Simulation summary

With PBEsol on r²SCAN geometries, we obtain for one impact of a neutral 35 eV Ar atom on reconstructed amorphous Al<sub>2</sub>O<sub>3</sub> with F (at normal incidence, aiming point 0.1 Å from the highest-lying atom (F), impact line 0.07 Å from F 1.3 Å higher than the top and 0.98 Å from Al at the top, slab temperature 0 K) (remark: not checked against measurements; one trajectory, not a mean; a learned potential made the glass) an E<sub>final</sub> − E<sub>initial</sub> (relaxed slab + outgoing species at rest vs. untouched slab + free projectile) of 1.45 eV.
With RPBE on r²SCAN geometries, we obtain for one impact of a neutral 25 eV Ar atom on 4H-SiC(0001), with one H on each top Si atom (incident along the normal, aimed at a point 0.1 Å from the highest Si atom, on a line that passes 0.10 Å from H 1.5 Å above the top and 0.10 Å from Si at the top, slab at 0 K) (remark: not checked against measurements; one trajectory, not a mean) an E<sub>final</sub> − E<sub>initial</sub> (relaxed slab + outgoing species at rest vs. untouched slab + free projectile) of 3.72 eV.
Calculations on one impact of a neutral 50 eV Ar atom on initially bare TiN(100), after adding 8.4 Cl per nm² (at normal incidence, aiming point 0.1 Å from the highest-lying atom (Cl), impact line 0.10 Å from Cl 2.2 Å higher than the top and 0.10 Å from Ti at the top, slab temperature 0 K) with RPBE on r²SCAN geometries (remark: not checked against measurements; an atom too slow to escape was removed all the same; one trajectory, not a mean) yield an E<sub>final</sub> − E<sub>initial</sub> (relaxed slab + outgoing species at rest vs. untouched slab + free projectile) of 2.16 eV.
With r²SCAN+rVV10 on r²SCAN geometries, we obtain for one impact of a neutral 25 eV Ar atom on α-cristobalite SiO2(101) with 4.9 F per nm² (incident along the normal, on a line that passes 0.67 Å from F 0.9 Å above the top and 1.21 Å from Si 0.6 Å below the top, slab at 0 K) (remark: not checked against measurements; one trajectory, not a mean) an E<sub>final</sub> − E<sub>initial</sub> (relaxed slab + outgoing species at rest vs. untouched slab + free projectile) of 3.25 eV.
Calculations on one impact of a neutral 50 eV Ar atom on β-Si<sub>3</sub>N<sub>4</sub>(0001) with OH and NH coverages of 6.0 and 6.0 nm⁻² (incident along the normal, on a line that passes 1.51 Å from H 1.1 Å above the top and 0.44 Å from H 0.5 Å above the top, slab at 0 K) with r²SCAN+rVV10 on r²SCAN geometries (remark: not checked against measurements; a longer run might end differently; one trajectory, not a mean) yield an E<sub>final</sub> − E<sub>initial</sub> (relaxed slab + outgoing species at rest vs. untouched slab + free projectile) of 4.60 eV.
With r²SCAN, we obtain for one impact of a neutral 50 eV Ar atom on H-Si(100)(2×1) with one Si-H bond on each dimer atom (incident at 75° from the normal, on a line that passes 1.98 Å from H 1.4 Å above the top and 1.01 Å from H 1.4 Å above the top, slab at 0 K) (remark: not checked against measurements; a longer run might end differently; one trajectory, not a mean) an E<sub>final</sub> − E<sub>initial</sub> (relaxed slab + outgoing species at rest vs. untouched slab + free projectile) of 2.51 eV.
Calculations on one impact of a neutral 50 eV Ar atom on fluorinated monoclinic HfO2(-111), with 18.3 F per nm², after 4.6 exchanges per nm² of O for 2 F (incident along the normal, aimed at a point 0.1 Å from the highest Hf atom, on a line that passes 1.35 Å from F 1.2 Å above the top and 1.67 Å from F 1.0 Å above the top, slab at 0 K) with PBEsol on r²SCAN geometries (remark: not checked against measurements; a longer run might end differently; one trajectory, not a mean) yield an E<sub>final</sub> − E<sub>initial</sub> (relaxed slab + outgoing species at rest vs. untouched slab + free projectile) of 3.21 eV.
Calculations on one impact of a neutral 50 eV Ar atom on Mo(110) with 0.5 ML O in threefold hollows, (2×1) (incident at 75° from the normal, on a line that passes 1.77 Å from O 1.1 Å above the top and 0.94 Å from O 1.1 Å above the top, slab at 0 K) with PBEsol on r²SCAN geometries (remark: not checked against measurements; one trajectory, not a mean) yield an E<sub>final</sub> − E<sub>initial</sub> (relaxed slab + outgoing species at rest vs. untouched slab + free projectile) of 0.34 eV.
With r²SCAN, we obtain for one impact of a neutral 5 eV Cl atom on pristine Cu(111) (0° incidence along the surface normal, b = 0.71 Å and b = 1.90 Å for two top-layer Cu atoms, T<sub>s</sub> = 0 K) (remark: not checked against measurements; one trajectory, not a mean) a ΔE<sub>lasting</sub> = E(relaxed slab with Cl) + E(whatever left it, at rest) − E(untouched slab) − E(free Cl) of -3.36 eV.
With r²SCAN, we obtain for one impact of a neutral 25 eV Kr atom on Cl/Si<sub>0.5</sub>Ge<sub>0.5</sub>(100)-(2×1) at a coverage of 1 Cl per dimer atom (θ = 0°, impact point 0.1 Å from the uppermost Si atom, impact parameter 0.64 Å to an Cl at +1.9 Å and 0.10 Å to an Si at 0 Å relative to the top, T<sub>s</sub> = 0 K) (remark: not checked against measurements; one trajectory, not a mean) an E<sub>final</sub> − E<sub>initial</sub> (relaxed slab + outgoing species at rest vs. untouched slab + free projectile) of 5.27 eV.